Compound  System  Method  Remark  Elastic constant C11 [GPa]  Elastic constant C22 [GPa]  Elastic constant C33 [GPa]  Elastic constant C23 [GPa]  Elastic constant C13 [GPa]  Elastic constant C12 [GPa]
polar o-Hf₀.₅Zr₀.₅O₂ co-doped on the cation sublattice with Ba (6.25%) and W (6.25%)  stress-free, one quasi-random Hf14Zr14Ba2W2O64 cell, single domain, axis 1 the long one and 3 along the polarization as counted from fluorite  DFT (r2SCAN)  not checked against measurements  206  301  329  106  65  72
polar Pca2₁ Hf₀.₂₅Zr₀.₇₅O₂ containing Ba on 3.12% of cation sites together with compensating O-site vacancies on 1.56% of O sites  stress-free, one quasi-random Zr24Hf7BaO63 cell, single domain, axis 1 the long one and 3 along the polarization as counted from fluorite  DFT (r2SCAN)  not checked against measurements  340  356  361  117  98  125
polar o-Hf₀.₅Zr₀.₅O₂ co-doped with cation-site Y (6.25%) and anion-site Cl (3.12%)  stress-free, one quasi-random Hf15Zr15Y2O62Cl2 cell, single domain, axis 1 the long one and 3 along the polarization as counted from fluorite  r2SCAN+rVV10  not checked against measurements  368  364  356  119  103  142
polar Pca2₁ Hf₀.₂₅Zr₀.₇₅O₂ containing Ga on 12.5% of cation sites together with compensating O-site vacancies on 3.12% of O sites  stress-free, one quasi-random Zr21Hf7Ga4O62 cell, single domain, axis 1 the long one and 3 along the polarization as counted from fluorite  DFT-LDA  not checked against measurements; the polar phase is strongly distorted  297  366  371  128  112  146